Compound; Space group; Case; Method; Remark; Result
Nb in place of one Pt atom 4.6 Å below the Pt(111) surface; -; -; RPBE on rescaled rev-vdW-DF2 geometries; the same calculation in rev-vdW-DF2 missed its lab check on pure metals; formation energy of substitutional Nb on the Pt site (referenced to the elemental solids) -3.33 eV
monoclinic Bi1 Sb1 Te3; P2/m; C_Te, ordered alloy, 1a site coordinated by 4 Sb and 2 Bi at an average distance of 3.21 Å; DD-RSH-CAM + a hydrogenic model with r2SCAN's band mass; "an unsure finite-size correction; spin-orbit coupling matters here, and is left out; this method missed its lab check"; "acceptor ionization energy (−/0) 0.00 eV; E_CBM - E(−/0) 0.47 eV; E(2−/−) - E_VBM 0.00 eV; E_CBM - E(2−/−) 0.47 eV"
CoH(PF3)4···Cl pre-reaction complex for gas-phase abstraction leading to Co(PF3)4 + HCl; -; doublet state; r2SCAN-D4//ωB97X-D3(BJ); not checked against measurements; enthalpy minus the summed enthalpies of the isolated reactants, all at 298 K -149.0 kJ/mol
cassiterite (SnO2); -; N_O, total spin moment of 1 μB in the +4 charge state and 2 μB in the +3 charge state, with a metastable structure in the +4 charge state; DD-r2SCAN; "it has rearranged away from the named sites; the same atoms are lower as another defect; one charge is never the lowest (negative U); an unsure charge correction; one vibration describes it poorly; from an extrapolated curve; such barriers missed their lab check, and real ones can be far lower"; "Marcus activation energy for electron capture by the defect in charge state +4 0.04 eV; ΔE_b for h⁺ capture (Marcus), initial charge state +3 0.38 eV"
MoSi2; I4/mmm; cleavage through a sheet of Ir on Mo sites in the (001) plane, C11b structure, 2.44 Ir per nm² or 1 per 4 primitive cells of the plane, neutral cell, cut between atomic planes 1.33 Å apart, with Si outermost on both sides; PBEsol on rescaled r2SCAN geometries; not checked against measurements; "rigid ΔW_sep per Ir atom (doped minus pure crystal) -1.28 eV; maximum traction under rigid separation (estimated at the r2SCAN peak-traction opening) 33.6 GPa; relative change in peak traction compared with the pure crystal, estimated at the r2SCAN peak opening -6.1 %"
cubic Al; Fm-3m; random distribution of In on the Al sublattice, c = 5.8/100 per lattice site; DFT-PBEsol; -; DOS at E_F 0.42 states/(eV atom)
cubic Cu; Fm-3m; decohesion at a (111) layer of aluminum atoms substituting for copper, 6.03 Al atoms/nm² (1 per 3 primitive in-plane cells), charge-neutral supercell, cleavage plane between atomic layers 2.06 Å apart, Al in the crystal prior to cleavage; DFT-r2SCAN; -; "Bader charge on Al 1.69 e; minimum Al-Cu distance 2.527 Å"
amorphous In-Ga-Zn-O (In:Ga:Zn = 1:3:6); -; "O atom (bonded to 2 In and 2 Zn; 3.80 Å from the defect) at an O vacancy holding one H (charge -1; as H on metal; the missing O was bonded to 3 In and 1 Zn; nearest metals In at 2.1 Å, Zn at 2.3 Å, In at 2.4 Å, In at 2.4 Å and In at 3.1 Å)"; LAK on r2SCAN geometries; "such values missed their lab check; a learned potential made the glass; it may ionize in a larger cell; metals trap two of the electrons, and in HSE06 such forms are almost never as stable as charge +1"; ¹⁷O quadrupolar coupling constant C_Q -1.43 MHz
(CH3)3CNH2 adsorbed on Ir(111) precovered with 1.9 (MeCp) per nm²; -; 1.61 nm² cell; rev-vdW-DF2; this method missed its lab check on clean surfaces; chemisorption or physisorption energy (negative if bound) -1.29 eV
the reaction Si2H6* → 2 SiH3* on Mo(321) precovered with 5.4 Si per nm²; -; 1.11 nm² cell; harmonic transition-state theory on rev-vdW-DF2; "this method missed its lab check on clean surfaces' barriers; an adsorbate has partly split; it may split as it lands; the barrier may be far too high, as the top wasn't joined to the reactant; no saddle, as the path falls straight to the products; further bonds break past the saddle"; "base-10 logarithm of the forward reaction rate constant in s⁻¹ at 200 °C 3.4; base-10 logarithm of the forward reaction rate constant in s⁻¹ at 300 °C 5.0; base-10 logarithm of the forward reaction rate constant in s⁻¹ at 400 °C 6.1"
amorphous In-Ga-Zn-O (In:Ga:Zn = 2:3:1); -; "Ga atom (bonded to 4 O; to 5 O without the defect; 3.66 Å from the defect) at interstitial H (charge +1; as a hydroxyl; nearest metals Ga at 2.3 Å, In at 2.6 Å, In at 2.7 Å, In at 2.9 Å and In at 2.9 Å)"; LAK on r2SCAN geometries; "such values missed their lab check; a learned potential made the glass"; nuclear quadrupole coupling constant C_Q of ⁷¹Ga 19.8 MHz
amorphous In-Ga-Zn oxide (In:Ga:Zn = 3:1:1); -; "O atom (bonded to 3 In; 3.28 Å from the defect) at an O vacancy (charge 0; the missing O was bonded to 2 In and 1 Ga; nearest metals In at 1.6 Å, Ga at 1.7 Å, In at 2.2 Å, In at 3.1 Å and Zn at 3.5 Å)"; HSE06 on r2SCAN geometries; "such values missed their lab check; a learned potential made the glass"; ¹⁷O quadrupolar coupling constant C_Q 4.54 MHz
elementary step CH3CH2CH2CH* → CH3CH2CH2C* + H* on the Al/Cu-terminated θ-CuAl2(101) surface; -; -; r2SCAN+rVV10//rev-vdW-DF2; the same calculation in rev-vdW-DF2 missed its lab check; barrier height from the adsorbed reactant to the transition state 1.08 eV
ferroelectric orthorhombic HfO2; -; N_O, 3-fold Hf-coordinated O site, mean distance 2.10 Å, total magnetic moment 1 μB for q = +4 and 0 μB for q = +3; DFT-r2SCAN; "it has rearranged away from the named sites; one charge is never the lowest (negative U); this method missed its lab check"; "E(3+/4+) - E_VBM 0.20 eV; E_CBM - E(3+/4+) 4.74 eV"
(2×1) Si(001) with H termination everywhere else; -; band of the symmetric Si-H stretch of SiH3 bonded to Ge (one mode per cell) at the reacting site after the step SiH4(g) → SiH3* + H* (at the two atoms of one dimer (bare Si and bare Ge)), cell area 2.4 nm²; r2SCAN+rVV10; "not checked against measurements; the product may have lower forms"; I_IR per cell (E ⊥ surface) 23 km/mol
amorphous In-Ga-Zn-O (In:Ga:Zn = 2:1:1); -; "Zn atom (with a share of the trapped electrons; neighbours O at 1.94, 1.95 and 2.20 Å; nearest metal In at 2.61 Å; 4.12 Å from the defect) at interstitial H (charge -1; as a hydroxyl; nearest metals Ga at 2.4 Å, In at 2.5 Å, Ga at 2.7 Å, Zn at 2.7 Å and In at 2.7 Å)"; DFT-r2SCAN; "a learned potential made the glass; metals trap two of the electrons, and in HSE06 such forms are almost never as stable as charge +1; includes a lasting rearrangement of the glass"; sphere-projected s population difference for the same atom (defective minus defect-free) 0.05
pair of substitutional C atoms on adjacent top and bottom Se sites in freestanding monolayer 2H-WSe2; -; -; DFT-HSE06; such values missed their lab check; "E(0/+) - E_VBM -0.19 eV; donor ionization energy (0/+) 2.27 eV; position of the +1/0 defect transition level relative to E_vac -5.67 eV; acceptor ionization energy (−/0) 0.80 eV; E_CBM - E(−/0) 1.27 eV; position of the 0/-1 defect transition level relative to E_vac -4.67 eV"
one Pd atom adsorbed on a monolayer of h-BN; -; -; HSE06//r2SCAN+rVV10; the same calculation in r2SCAN+rVV10 missed its lab check on barriers; hopping diffusion barrier E_hop along the lowest-barrier direction 0.147 eV
SiCl2I2* → SiClI2* + Cl* on the Ni/Si-terminated NiSi(010) surface (lattice parameters b < a < c); -; -; RPBE//rev-vdW-DF2; "the path may rise further; only an estimate, as no saddle converged"; transition-state energy referenced to the vapor-phase reactant 0.56 eV
F-covered AlN(0001) having three F atoms for each four uppermost Al, at an adsorbed HF coverage of 2.0 nm⁻²; -; 1.00 nm² surface cell; r2SCAN+rVV10; "a rebuilt layer, which a real surface needn't reach; the polar slab has an unscreened field"; vacuum potential energy step change from the unmodified surface, relative to the deep-slab potential 0.12 eV
(111)-oriented TiN with one NH on every N site of the next growth layer; -; "Ti atom (in Cl2Ti; bonded to 2 Cl, and to 3 N of the surface) of the adsorbed product of the step N-TiCl3* + H → N-TiCl2* + HCl (earlier: TiCl4 binds at N-H and loses Cl as HCl), areal coverage of 1.08 per square nanometer"; RPBE ΔSCF on r2SCAN+rVV10 geometries; "its lab check passed, but had no case like this; an idealized termination; its calibration, in a metal, may not carry over; the product may have lower forms; less sure for a transition metal in a compound"; Ti 2p3/2 BE (vs. E_F, one-point calibration to experiment) 455.31 eV
4H-SiC (P63mc) doped with cadmium to 1.3×10²¹ cm⁻³ (2.78% of the carbon sites); -; neutral dopant in a periodic supercell, hexagonal site with 4 Si neighbors, undoped r2SCAN lattice parameters, 3m site symmetry, without SOC; LAK on r2SCAN geometries; "not checked against measurements; another form is close in energy, and other methods may prefer it"; "calculated lowest minority-spin in-gap impurity band centre, E − E_VBM 1.83 eV; calculated bottom of the lowest-lying minority-spin impurity band within the bandgap, relative to the VBM 1.69 eV; calculated E_top − E_VBM of the lowest minority-spin in-gap impurity band 1.88 eV; occupancy of the lowest minority-spin impurity band in the band gap 100 %; cadmium share of the lowest minority-spin impurity-derived band in the band gap 30 %; contribution of the neighbors of Cd to the lowest minority-spin impurity band in the gap 30 %"
monoclinic ZrO2; P21/c; Tc on Zr's site, net spin 2 μB at charge -1 and 1 μB at charge -2; DD-r2SCAN; "the spin is unsure; the host also self-traps holes; such values missed their lab check"; emission linewidth at 0 K for hole capture by the -2 charge state 0.54 eV
normal Si-Si bond close to the Si(001)/SiO2 interface in model 2; -; 1.9 Å into Si from interface 1, site bonded to 2 O and 2 Si; DFT-HSE06; one site in one model; shortest distance across the site, Si-Si (charge state 0) 2.44 Å